Simulation summary

* hexagonal Mg2PtSi (No. 194), on the lattice of Mg2PtAl: r2SCAN+D3(BJ)-ATM average DOS within approximately ±0.2 eV of the Fermi level 0.223 states/eV per atom
* tetragonal RhCu2Ga (No. 123), +1% uniaxial strain along [110]: DFT (r2SCAN) average DOS within approximately ±0.2 eV of the Fermi level 0.218 states/eV per atom, mean Fermi speed 6.932 10⁵ m/s, strain energy E_s 1.001 meV atom⁻¹, stress along the uniaxial loading direction (positive for tension) 2.443 GPa
* rhombohedral ZnGePAs (No. 160): DFT (PBEsol) average DOS within approximately ±0.2 eV of the Fermi level 0.081 states/eV per atom, Hill-averaged shear modulus G_H 36.88 GPa, isotropic Young's modulus in the Voigt–Reuss–Hill (VRH) scheme 94.21 GPa, C11 132.1 GPa, C12 58.48 GPa, C13 30.67 GPa
* YIr2B2 (Fddd): HSE12s average DOS within approximately ±0.2 eV of the Fermi level 0.348 states/eV per atom
* orthorhombic SrSiSn3 (No. 42): DFT (PBEsol) (remark: doubtful) average DOS within approximately ±0.2 eV of the Fermi level 0.382 states/eV per atom
* Pd2Au2Sn (I4/mmm), on the lattice of Pd2Au2Al: DFT (PBEsol) average DOS within approximately ±0.2 eV of the Fermi level 0.358 states/eV per atom, ħω_p (directional average) 6.746 eV, basal-plane Drude plasma energy ħω_p 6.762 eV, unscreened plasma frequency along c 6.714 eV, mean ρ_0 × λ over crystal directions 9.789 10⁻¹⁶ Ω m², in-plane ρλ product 9.066 10⁻¹⁶ Ω m²
* tetragonal Ca2CuSnN (No. 123): DFT (r2SCAN) average DOS within approximately ±0.2 eV of the Fermi level 0.733 states/eV per atom, ħω_p (directional average) 3.224 eV, basal-plane Drude plasma energy ħω_p 2.813 eV, unscreened plasma frequency along c 3.919 eV, mean ρ_0 × λ over crystal directions 19.77 10⁻¹⁶ Ω m², in-plane ρλ product 19.02 10⁻¹⁶ Ω m²
* hexagonal CoGa2Al6 (No. 189): HISS average DOS within approximately ±0.2 eV of the Fermi level 0.196 states/eV per atom
* HfZrB4 (Immm): DFT (LDA) average DOS within approximately ±0.2 eV of the Fermi level 0.104 states/eV per atom
* orthorhombic SrRhO3 (No. 74): DFT (r2SCAN) average DOS within approximately ±0.2 eV of the Fermi level 0.432 states/eV per atom, spin polarization ratio near the Fermi energy -94.02 %, maximum atom-resolved spin moment 0.552 Bohr magnetons
* tetragonal ZrAuAl2 (No. 123): DFT (r2SCAN) average DOS within approximately ±0.2 eV of the Fermi level 0.376 states/eV per atom, mean Fermi speed 6.481 10⁵ m/s
* monoclinic NbW4Mo (No. 12), +3% uniaxial strain along [010]: TPSS average DOS within approximately ±0.2 eV of the Fermi level 0.396 states/eV per atom
* monoclinic lead dioxide (PbO2) (No. 12), +2% uniaxial strain along [010]: r2SCAN-L average DOS within approximately ±0.2 eV of the Fermi level 0.177 states/eV per atom
* orthorhombic WPdNi (No. 63): DFT (PBEsol) average DOS within approximately ±0.2 eV of the Fermi level 0.663 states/eV per atom, Hill-averaged shear modulus G_H 104.5 GPa, isotropic Young's modulus in the Voigt–Reuss–Hill (VRH) scheme 278.0 GPa, Hill-averaged Poisson ratio 0.330, isotropic aggregate V_P 5.328 km/s, polycrystalline transverse sound velocity 2.683 km/s
* hexagonal NbCoGe (No. 186): DFT (r2SCAN) average DOS within approximately ±0.2 eV of the Fermi level 0.240 states/eV per atom
* orthorhombic Sc3Sb2Se (No. 71): hybrid DFT (HSE06) average DOS within approximately ±0.2 eV of the Fermi level 0.288 states/eV per atom
* cubic ordered Ta0.5Nb0.5Mo (No. 225): DFT (PBEsol) (remark: doubtful) average DOS within approximately ±0.2 eV of the Fermi level 0.615 states/eV per atom
* hexagonal ZrVB4 (No. 191): OFR2 average DOS within approximately ±0.2 eV of the Fermi level 0.318 states/eV per atom
* orthorhombic La2InSi (No. 38): DFT (PBEsol) average DOS within approximately ±0.2 eV of the Fermi level 1.011 states/eV per atom, mean Fermi speed 2.289 10⁵ m/s, Hill-averaged shear modulus G_H 27.68 GPa, isotropic Young's modulus in the Voigt–Reuss–Hill (VRH) scheme 71.82 GPa, ħω_p (directional average) 2.700 eV, mean ρ_0 × λ over crystal directions 19.03 10⁻¹⁶ Ω m²
* Ti2Ag2InGa (P-6m2): OFR2 average DOS within approximately ±0.2 eV of the Fermi level 0.924 states/eV per atom
* 1T-TiSe2 (P-3m1), +3.6% uniaxial strain along [11-20]: DFT (r2SCAN) average DOS within approximately ±0.2 eV of the Fermi level 0.224 states/eV per atom, mean Fermi speed 2.929 10⁵ m/s
* rhombohedral Cu2MoBr6 (No. 148): DFT (PBEsol) average DOS within approximately ±0.2 eV of the Fermi level 0.516 states/eV per atom, spin polarization ratio near the Fermi energy 99.27 %, maximum atom-resolved spin moment 2.260 Bohr magnetons
* cubic Lu3YO (No. 221), at 0.5 GPa: HSE12s average DOS within approximately ±0.2 eV of the Fermi level 1.183 states/eV per atom
* cubic BaCd4La (No. 216), on the lattice of BaMg4La: hybrid DFT (HSE06) average DOS within approximately ±0.2 eV of the Fermi level 0.660 states/eV per atom